Simulation summary

Formula & Space group & Case & Theory & Result \\
\hline
CuGeAsSe & R3m & - & LDA & average DOS within approximately ±0.2 eV of the Fermi level 0.158 states/eV per atom; average Fermi velocity 4.476 10⁵ m/s \\
Hf2RhNiCu2Al2 & P-4m2, No. 115 & - & r2SCAN+rVV10 & average DOS within approximately ±0.2 eV of the Fermi level 0.530 states/eV per atom \\
RuSn2 & I4/mcm, No. 140 & - & r²SCAN & average DOS within approximately ±0.2 eV of the Fermi level 0.577 states/eV per atom; isotropically averaged Drude plasma energy 5.526 eV; ab-plane unscreened plasma frequency 5.898 eV; Drude plasma energy ħω_p along the c axis 4.692 eV; orientation-averaged ρλ product 10.97 10⁻¹⁶ Ω m²; basal-plane ρλ 10.00 10⁻¹⁶ Ω m² \\
rhombohedral Bi & R-3m, No. 166 & - & r²SCAN & average DOS within approximately ±0.2 eV of the Fermi level 0.071 states/eV per atom \\
L12 TiAl3 & Pm-3m, No. 221 & biaxially strained by +1% in the (001) plane & GGA-PBEsol & average DOS within approximately ±0.2 eV of the Fermi level 0.600 states/eV per atom; average Fermi velocity 5.137 10⁵ m/s; strain-induced change in total energy 2.138 meV/atom; mean biaxial stress (tension positive) 2.148 GPa \\
LiYSe2 & P4/mmm, No. 123 & cell parameters taken from LiYS2 & TPSS & average DOS within approximately ±0.2 eV of the Fermi level 0.092 states/eV per atom \\
Ta2CoAl3 & R-3m, No. 166 & uniaxially strained by +1% along [11-20] & HSE06 & average DOS within approximately ±0.2 eV of the Fermi level 0.545 states/eV per atom; strain-induced change in total energy 0.985 meV/atom; uniaxial tensile stress (negative in compression) 2.299 GPa \\
Ti3MoGa2 & P4/mmm, No. 123 & - & r²SCAN & average DOS within approximately ±0.2 eV of the Fermi level 0.532 states/eV per atom; isotropically averaged Drude plasma energy 2.218 eV; ab-plane unscreened plasma frequency 2.478 eV; orientation-averaged ρλ product 25.95 10⁻¹⁶ Ω m²; basal-plane ρλ 20.85 10⁻¹⁶ Ω m²; ρ × λ parallel to the c axis 50.80 10⁻¹⁶ Ω m² \\
Ba4As & Pm-3m, No. 221 & - & LDA & average DOS within approximately ±0.2 eV of the Fermi level 1.433 states/eV per atom \\
Fe2Pt & Fd-3m, No. 227 & - & HSE06 & average DOS within approximately ±0.2 eV of the Fermi level 0.351 states/eV per atom; spin polarisation in the vicinity of the Fermi level -43.07 %; largest local magnetic moment (spin contribution) 3.135 Bohr magnetons \\
TiTaVRh & F-43m, No. 216 & - & rSCAN & average DOS within approximately ±0.2 eV of the Fermi level 1.018 states/eV per atom; average Fermi velocity 2.705 10⁵ m/s \\
Co5Al2 & R-3m, No. 166 & - & r²SCAN & average DOS within approximately ±0.2 eV of the Fermi level 0.724 states/eV per atom; spin polarisation in the vicinity of the Fermi level -57.55 %; largest local magnetic moment (spin contribution) 2.096 Bohr magnetons \\